wurtzite AlN, Al-site Ca complexed with Al-site Ca (Ca_Al–Ca_Al), charge +1, spin 3/2, about C1 symmetry, nucleus: N with 2 Al at 1.85 to 1.86 Å and 2 Ca at 2.22 to 2.28 Å, with the most spin | r2SCAN on HSE06 geometries (remark: the ground state is unsure; in a test radical the isotropic part was over 25% off the all-electron value) | isotropic ¹⁴N hyperfine coupling a 12.5 MHz | axial ¹⁴N hyperfine coupling b (A∥ = a + 2b) 11.5 MHz
wurtzite GaN (P63mc), Sn on Ga's site next to a vacancy of Ga, charge 0, spin 1, about Cs symmetry, nucleus: N with 2 Ga at 1.88 Å and 1 Sn at 1.98 Å, 3.39 Å from the atom with the most spin | PBEsol on HSE06 geometries | isotropic ¹⁴N hyperfine coupling a 2.06 MHz | axial ¹⁴N hyperfine coupling b (A∥ = a + 2b) 1.17 MHz | quadrupole coupling eQVzz/h of ¹⁴N -2.31 MHz | net spin on the atom (in its Voronoi cell) 0.056 electrons
h-BN (P63/mmc), Mg on B's site next to N on B's site, at the measured lattice, charge +2, spin 1/2, about C1 symmetry, nucleus: N with 2 B at 1.43 Å and 1 Mg at 1.97 Å, with the most spin | DFT-HSE06 | isotropic ¹⁴N hyperfine coupling a 39.2 MHz | axial ¹⁴N hyperfine coupling b (A∥ = a + 2b) 33.2 MHz | quadrupole coupling eQVzz/h of ¹⁴N 4.10 MHz | field-gradient asymmetry η 0.45 | net spin on the atom (in its Voronoi cell) 0.650 electrons | net s spin on the atom (in its PAW sphere) 0.022 electrons